compound  space group  system  method  remark  result
CrMnAl2  P4mm  (110) surface, 8.2 Å film  DFT-r2SCAN  -  density of states within about 0.2 eV of the Fermi energy 0.484 states/eV per atom
triclinic Ag4 Al5(1 0 0)  P-1  film thickness 16.1 Å  mTASK  -  work function φ 3.75 eV
tetragonal ordered Ge0.5Si0.5O2  P-42_1m  neutral silicon vacancy (V_Si), periodic cell with 24 atoms  B3LYP  doubtful: the moment doesn't fit the electron count, so bands are partly filled on this k-mesh  calculated max. energy gap near E_F 3.513 eV; calculated energy gap between occupied and unoccupied states 0.000 eV; net μ_spin per cell 3.75 μ_B; largest local spin magnetic moment μ_spin 0.566 μ_B
orthorhombic Al1 Pd3 Zn2 Zr3  Amm2  neutral interstitial palladium (Pd_i), periodic cell with 27 atoms  r2SCAN+SOC  -  density of states within about 0.4 eV of the Fermi energy 0.569 states/eV per atom
angelellite (Fe4As2O11)  P-1  neutral O vacancy (site 2 of 6), 34-atom cell  DFT-r2SCAN  not the ground state  calculated max. energy gap near E_F 0.504 eV; calculated energy gap between occupied and unoccupied states 0.504 eV
tetragonal Cr2 In1 S4  I4_1/amd  vanadium replacing chromium, 1 out of 8  DFT-PBEsol  -  density of states within about 0.4 eV of the Fermi energy 0.486 states/eV per atom; spin polarisation of the electronic states near the Fermi level 6.45 %; net μ_spin per cell 23.41 μ_B; largest local spin magnetic moment μ_spin 2.800 μ_B
hexagonal Al1 C2 S1 Ti4(11-20)  P-6m2  film thickness 4.7 Å  DFT-HSE06  -  density of states within about 0.2 eV of the Fermi energy 0.464 states/eV per atom
tetragonal Nb3 Se2  I4/mmm  isolated sheet, 3L  HSE06+D3(BJ)  doubtful  work function φ 3.98 eV